Calculated properties

a-InGaZnO4 cooled at a rate of 3 × 10¹² K/s, Ga atom (neighbours O at 1.87, 1.88 and 1.97 Å; nearest metal Zn at 3.06 Å; 1.84 Å from the defect) with the most spin in its sphere at an O vacancy (charge +1; the missing O was bonded to 1 In, 1 Ga and 2 Zn; nearest metals Ga at 1.8 Å, Zn at 1.9 Å, In at 2.5 Å, Zn at 2.8 Å and Ga at 3.6 Å) | r²SCAN (remark: not checked against measurements; a learned potential made the glass; it may ionize in a larger cell; this method's Ga and In couplings were 30 to 70% too small in two measured radicals; the isotropic part lacks core polarization; this form is never the stable one in HSE06) | ⁶⁹Ga isotropic hyperfine coupling constant: 2435 MHz | principal ⁶⁹Ga hyperfine coupling constant of smallest magnitude: 2380 MHz | ⁶⁹Ga hyperfine principal value (intermediate in magnitude): 2381 MHz | ⁶⁹Ga HFC tensor principal value of greatest magnitude: 2544 MHz
a-In–Ga–Zn–O with cation ratio In:Ga:Zn = 1:4:1, Ga atom (neighbours O at 1.86, 1.88 and 1.89 Å; nearest metal Zn at 2.90 Å; 4.66 Å from the defect) with the most spin in its sphere at an O vacancy holding one H (charge 0; as H on metal; the missing O was bonded to 1 In and 3 Ga; nearest metals Ga at 1.8 Å, Ga at 2.0 Å, Ga at 2.4 Å, In at 2.5 Å and Ga at 3.3 Å) | r²SCAN (remark: not checked against measurements; a learned potential made the glass; this method's Ga and In couplings were 30 to 70% too small in two measured radicals; the isotropic part lacks core polarization; this form is never the stable one in HSE06) | ⁶⁹Ga isotropic hyperfine coupling constant: 2385 MHz | principal ⁶⁹Ga hyperfine coupling constant of smallest magnitude: 2311 MHz | ⁶⁹Ga hyperfine principal value (intermediate in magnitude): 2313 MHz | ⁶⁹Ga HFC tensor principal value of greatest magnitude: 2531 MHz
a-Ga-Zn-O (cation ratio Ga:Zn = 5:1), Ga atom (neighbours O at 1.85, 1.85, 1.86 and 1.87 Å; nearest metal Ga at 2.75 Å; 4.58 Å from the defect) at an O vacancy (charge +1; the missing O was bonded to 3 Ga; nearest metals Ga at 1.7 Å, Ga at 1.7 Å, Ga at 1.9 Å, Ga at 3.2 Å and Zn at 3.3 Å) | r²SCAN (remark: not checked against measurements; a learned potential made the glass; this method's Ga and In couplings were 30 to 70% too small in two measured radicals; the isotropic part lacks core polarization; this form is never the stable one in HSE06) | ⁶⁹Ga isotropic hyperfine coupling constant: 87.2 MHz | principal ⁶⁹Ga hyperfine coupling constant of smallest magnitude: 84.7 MHz | ⁶⁹Ga hyperfine principal value (intermediate in magnitude): 84.9 MHz | ⁶⁹Ga HFC tensor principal value of greatest magnitude: 92.0 MHz
a-Ga-Zn-O (cation ratio Ga:Zn = 1:1), Ga atom (neighbours O at 1.84, 1.84, 1.85 and 1.91 Å; nearest metal Ga at 3.12 Å; 4.7 Å from the defect) at an O vacancy (charge +1; the missing O was bonded to 2 Ga and 1 Zn; nearest metals Ga at 1.6 Å, Zn at 2.6 Å, Ga at 2.7 Å, Ga at 3.1 Å and Zn at 3.2 Å) | LAK on r2SCAN geometries (remark: not checked against measurements; a learned potential made the glass; the isotropic part lacks core polarization; this form is never the stable one in HSE06) | ⁶⁹Ga isotropic hyperfine coupling constant: 24.5 MHz | principal ⁶⁹Ga hyperfine coupling constant of smallest magnitude: 22.8 MHz | ⁶⁹Ga hyperfine principal value (intermediate in magnitude): 23.5 MHz | ⁶⁹Ga HFC tensor principal value of greatest magnitude: 27.1 MHz
a-In-Ga-O (cation ratio In:Ga = 1:5), Ga atom (neighbours O at 1.88, 1.94, 1.95 and 2.31 Å; nearest metal In at 2.93 Å; 1.95 Å from the defect) with the most spin in its sphere at an O vacancy holding one H (charge 0; as H on metal; the missing O was bonded to 1 In and 2 Ga; nearest metals Ga at 1.9 Å, In at 2.1 Å, Ga at 2.1 Å, Ga at 3.1 Å and Ga at 3.6 Å) | r²SCAN (remark: not checked against measurements; a learned potential made the glass; this method's Ga and In couplings were 30 to 70% too small in two measured radicals; the isotropic part lacks core polarization; this form is never the stable one in HSE06) | ⁶⁹Ga isotropic hyperfine coupling constant: 2288 MHz | principal ⁶⁹Ga hyperfine coupling constant of smallest magnitude: 2231 MHz | ⁶⁹Ga hyperfine principal value (intermediate in magnitude): 2233 MHz | ⁶⁹Ga HFC tensor principal value of greatest magnitude: 2401 MHz
amorphous-phase Ga2O3, Ga atom (neighbours O at 1.90, 1.92, 1.93, 2.00, 2.00 and 2.21 Å; nearest metal Ga at 2.87 Å; 4.72 Å from the defect) at an O vacancy (charge +1; the missing O was bonded to 3 Ga; nearest metals Ga at 1.8 Å, Ga at 1.9 Å, Ga at 2.2 Å, Ga at 3.4 Å and Ga at 3.5 Å) | HSE06 on r2SCAN geometries (remark: not checked against measurements; a learned potential made the glass; this method's Ga and In couplings were 30 to 70% too small in two measured radicals; the isotropic part lacks core polarization; this form is never the stable one in HSE06) | ⁶⁹Ga isotropic hyperfine coupling constant: 34.6 MHz | principal ⁶⁹Ga hyperfine coupling constant of smallest magnitude: 33.1 MHz | ⁶⁹Ga hyperfine principal value (intermediate in magnitude): 33.2 MHz | ⁶⁹Ga HFC tensor principal value of greatest magnitude: 37.6 MHz
a-In–Ga–Zn–O with cation ratio In:Ga:Zn = 1:2:1, Ga atom (neighbours O at 1.84, 1.87 and 1.91 Å; nearest metal Ga at 3.04 Å; 1.8 Å from the defect) with the most spin in its sphere at an O vacancy (charge +1; the missing O was bonded to 1 In, 2 Ga and 1 Zn; nearest metals Ga at 1.8 Å, In at 1.9 Å, Ga at 2.5 Å, Zn at 2.6 Å and Ga at 3.8 Å) | HSE06 on r2SCAN geometries (remark: not checked against measurements; a learned potential made the glass; this method's Ga and In couplings were 30 to 70% too small in two measured radicals; the isotropic part lacks core polarization; this form is never the stable one in HSE06) | ⁶⁹Ga isotropic hyperfine coupling constant: 1492 MHz | principal ⁶⁹Ga hyperfine coupling constant of smallest magnitude: 1434 MHz | ⁶⁹Ga hyperfine principal value (intermediate in magnitude): 1436 MHz | ⁶⁹Ga HFC tensor principal value of greatest magnitude: 1605 MHz
a-Ga-Zn-O (cation ratio Ga:Zn = 1:5), Ga atom (neighbours O at 1.84, 1.84 and 1.85 Å; H at 1.73 Å; nearest metal Zn at 2.78 Å; 1.73 Å from the defect) at an O vacancy holding one H (charge 0; as H on metal; the missing O was bonded to 2 Ga and 1 Zn; nearest metals Ga at 1.9 Å, Ga at 2.0 Å, Ga at 2.5 Å, Zn at 2.5 Å and Zn at 3.1 Å) | LAK on r2SCAN geometries (remark: not checked against measurements; a learned potential made the glass; the isotropic part lacks core polarization; this form is never the stable one in HSE06) | ⁶⁹Ga isotropic hyperfine coupling constant: 33.5 MHz | principal ⁶⁹Ga hyperfine coupling constant of smallest magnitude: 30.0 MHz | ⁶⁹Ga hyperfine principal value (intermediate in magnitude): 31.0 MHz | ⁶⁹Ga HFC tensor principal value of greatest magnitude: 39.6 MHz
a-In–Ga–Zn–O with cation ratio In:Ga:Zn = 4:2:3, Ga atom (neighbours O at 1.82, 1.85 and 1.87 Å; nearest metal In at 3.10 Å; 1.72 Å from the defect) with the most spin in its sphere at an O vacancy (charge +1; the missing O was bonded to 1 In, 1 Ga and 1 Zn; nearest metals Ga at 1.7 Å, In at 2.3 Å, Zn at 2.4 Å, In at 2.9 Å and Zn at 3.2 Å) | LAK on r2SCAN geometries (remark: not checked against measurements; a learned potential made the glass; it may ionize in a larger cell; the isotropic part lacks core polarization; this form is never the stable one in HSE06) | ⁶⁹Ga isotropic hyperfine coupling constant: 1768 MHz | principal ⁶⁹Ga hyperfine coupling constant of smallest magnitude: 1702 MHz | ⁶⁹Ga hyperfine principal value (intermediate in magnitude): 1705 MHz | ⁶⁹Ga HFC tensor principal value of greatest magnitude: 1898 MHz
a-In–Ga–Zn–O with cation ratio In:Ga:Zn = 1:3:2, Ga atom (neighbours O at 1.79, 1.82 and 1.83 Å; nearest metal In at 2.87 Å; 2.52 Å from the defect) with the most spin in its sphere at an O vacancy holding one H (charge 0; as H on metal; the missing O was bonded to 2 Ga and 1 Zn; nearest metals Ga at 1.9 Å, Zn at 1.9 Å, Ga at 2.5 Å, Ga at 3.2 Å and In at 3.4 Å) | LAK on r2SCAN geometries (remark: not checked against measurements; a learned potential made the glass; the isotropic part lacks core polarization; this form is never the stable one in HSE06) | ⁶⁹Ga isotropic hyperfine coupling constant: 1101 MHz | principal ⁶⁹Ga hyperfine coupling constant of smallest magnitude: 1040 MHz | ⁶⁹Ga hyperfine principal value (intermediate in magnitude): 1043 MHz | ⁶⁹Ga HFC tensor principal value of greatest magnitude: 1222 MHz
a-In-Ga-O (cation ratio In:Ga = 3:1), Ga atom (neighbours O at 1.85, 1.86 and 1.92 Å; nearest metal In at 3.16 Å; 1.8 Å from the defect) with the most spin in its sphere at an O vacancy (charge +1; the missing O was bonded to 2 In and 1 Ga; nearest metals Ga at 1.8 Å, In at 2.5 Å, In at 2.6 Å, Ga at 2.9 Å and In at 3.6 Å) | LAK on r2SCAN geometries (remark: not checked against measurements; a learned potential made the glass; it may ionize in a larger cell; the isotropic part lacks core polarization; this form is never the stable one in HSE06) | ⁶⁹Ga isotropic hyperfine coupling constant: 2332 MHz | principal ⁶⁹Ga hyperfine coupling constant of smallest magnitude: 2257 MHz | ⁶⁹Ga hyperfine principal value (intermediate in magnitude): 2259 MHz | ⁶⁹Ga HFC tensor principal value of greatest magnitude: 2480 MHz
a-In-Ga-O (cation ratio In:Ga = 1:1), Ga atom (neighbours O at 1.85, 1.85, 1.93 and 1.96 Å; nearest metal In at 3.05 Å; 1.97 Å from the defect) at an O vacancy holding one H (charge 0; as H on metal; the missing O was bonded to 1 In and 2 Ga; nearest metals In at 1.6 Å, Ga at 2.0 Å, Ga at 2.7 Å, Ga at 3.5 Å and In at 3.7 Å) | r²SCAN (remark: not checked against measurements; a learned potential made the glass; this method's Ga and In couplings were 30 to 70% too small in two measured radicals; the isotropic part lacks core polarization; this form is never the stable one in HSE06) | ⁶⁹Ga isotropic hyperfine coupling constant: 109 MHz | principal ⁶⁹Ga hyperfine coupling constant of smallest magnitude: 89.0 MHz | ⁶⁹Ga hyperfine principal value (intermediate in magnitude): 93.0 MHz | ⁶⁹Ga HFC tensor principal value of greatest magnitude: 144 MHz